Simulation summary

compound  symmetry  case  theory  remark  result
hexagonal SmRu3B2  No. 191  La_Sm, 1 in 6  DFT-PBEsol  -  substitution energy E_sub -0.12 eV
triclinic Hf2Zr2C3  No. 2  -  DFT-r2SCAN  -  cell length a 3.314 Å; b 5.702 Å; lattice parameter c 5.733 Å
monoclinic V4FeCo3Pt2Ni6  No. 5  -  DFT-r2SCAN  -  E_form -0.19 eV/atom
Ba2SrHf2O7  I4/mmm  neutral Ba vacancy, 24-atom cell  r²SCAN+D3(BJ)-ATM  -  total magnetization of the cell 2 μB; highest spin moment of any atom 0.272 μB
Ti4BTe2  I4/m  -  r²SCAN+SOC  -  density of states within about 0.4 eV of the Fermi energy 0.807 states/eV per atom
trigonal Mg2Pb4Se5I  No. 156  far pair  DFT-PBEsol  doubtful: the cells may differ in a second way, such as a distortion that only some of them made, so their differences needn't come from the stated change  defect–defect interaction energy (negative if attractive) 0.492 eV
TaIr  Pmma  Co substituting for Ir (site 2 of 2), 1 in 12  DFT-PBEsol  -  density of states within about 0.4 eV of the Fermi energy 0.788 states/eV per atom
hexagonal SrHOCl  No. 186  Br_Cl, 1 in 8  DD-RSH-CAM  -  computed largest eigenvalue gap in the neighborhood of the Fermi level 8.553 eV; computed ε(lowest unoccupied) − ε(highest occupied) 8.553 eV
PdNiCu  I4mm  (110) surface, 3.7 Å film  DFT-HSE06  doubtful: the cells may be in different spin or electronic states, so their differences needn't come from the stated change  magnetic moment 0.43 Bohr magnetons per atom
monoclinic Ti4Nb3N7  No. 12  neutral Vac_Ti (site 2 of 2), 42-atom cell  DFT-PBEsol  -  density of states within about 0.4 eV of the Fermi energy 0.386 states/eV per atom
orthorhombic WRh5  No. 38  neutral Vac_Rh (site 5 of 5), 36-atom cell, W-rich  BEEF-vdW  doubtful: it includes the strain energy of another functional's geometry  E_form 1.80 eV
tetragonal ZrNiSi(0 0 1) surface  No. 139  12.9 Å film  BEEF-vdW  -  density of states within about 0.2 eV of the Fermi energy 0.619 states/eV per atom
tetragonal Ta2W3(1 0 1) surface  No. 123  12.5 Å film  HSE12  doubtful: it includes the strain energy of another functional's geometry  surface energy σ 4.02 J m-2
tetragonal anhydrous magnesium sulfate(1 1 0) surface  No. 141  4.7 Å film  DFT-HSE06  -  computed smallest valence-to-conduction band gap at the same k-point 6.863 eV
monoclinic Cu2GeO3(0 1 0) surface  No. 9  5.3 Å film  MACE-MPA-0 (machine-learned potential)  -  surface energy σ 0.66 J m-2
orthorhombic In3B2PAs4(1 0 0) surface  No. 44  7.6 Å film  rev-vdW-DF2  -  E_vac − EF 4.53 eV
tetragonal RuRh2NiAl4  No. 99  -  DFT-PBEsol  -  density of states within about 0.4 eV of the Fermi energy 0.314 states/eV per atom
trigonal Hf6VBi2  No. 157  P_Bi, 1 in 6  r²SCAN+SOC  doubtful: it includes the strain energy of another functional's geometry  substitution energy E_sub -1.85 eV
orthorhombic Ag2HgSnSe2Te2  No. 42  In_Sn, 1 in 4  DFT-PBEsol  -  density of states within about 0.4 eV of the Fermi energy 0.250 states/eV per atom
TiSi2-type RuAl2  -  Au_Al, 1 in 16  DFT (LDA)  -  computed ε(lowest unoccupied) − ε(highest occupied) 0.000 eV
L12 TiIr3  -  -  SG4  -  density of states within about 0.4 eV of the Fermi energy 0.714 states/eV per atom
ScNbPd6  P4/mmm  -  LAK  -  density of states within about 0.4 eV of the Fermi energy 0.416 states/eV per atom
triclinic Ag13In2(1 0 0) surface  No. 2  9.9 Å film  DFT-HSE06  -  E_vac − EF 4.10 eV
cubic SrLaAuGe  No. 216  neutral N_i, 32-atom cell, from the pure elements  DFT-r2SCAN  -  E_form -0.52 eV
triclinic Si5CGe4  No. 1  Sb_Ge (site 4 of 4), 1 in 12  rSCAN  doubtful: it includes the strain energy of another functional's geometry  substitution energy E_sub 1.04 eV
AuSnSb  P213  (001) surface, 6.6 Å film  DFT-HSE06  doubtful: the cells may differ in a second way, such as a distortion that only some of them made, so their differences needn't come from the stated change  density of states within about 0.2 eV of the Fermi energy 0.189 states/eV per atom
tetragonal iron trigallide  No. 136  -  PBEsol+DMFT  -  largest persistent d-electron local moment in the paramagnet 0.057 μB; highest instantaneous on-site magnetic moment of the d electrons 1.671 μB
TaWMoP3  R3  Cr substituting for W, 1 in 4  rMS-RPBEl  -  density of states within about 0.4 eV of the Fermi energy 0.465 states/eV per atom
rhombohedral MgIrZn2O6  No. 146  neutral Li_i, 40-atom cell  DFT-PBEsol  -  density of states within about 0.4 eV of the Fermi energy 0.533 states/eV per atom
cubic NbCoCuIn  No. 216  -  SCAN+rVV10  doubtful: it includes the strain energy of another functional's geometry  E_form -0.04 eV/atom
tetragonal SnSi9  No. 82  neutral Si_Sn, 40-atom cell, Sn-rich  DFT-r2SCAN  -  E_form -0.32 eV
orthorhombic MnPt3Cu(0 0 1) surface  No. 63  3.9 Å film  DFT-HSE06  not the ground state  E_vac − EF 4.99 eV